Calculated properties

Calculations on the metathesis reaction YCl3 + BH3 → YHCl2 + BH2Cl in the gas phase with ωB97X-D3(BJ) yield a newly formed Y–H bond distance in product 1 of 1.97 Å, a Mayer bond order of the first product's new yttrium–hydrogen bond of 0.95 and a Hirshfeld stockholder charge on the first product's yttrium atom of 0.86 e. Calculations on gaseous YH2(NH2) (name: amidodihydridoyttrium) with ωB97X-D3(BJ) yield an Y(center)–H(ligand) distance of 2.014 Å, a R_Y–N of 2.119 Å, a θ(H–Y–H) of 122 degrees and a H–Y–N valence angle of 119 degrees.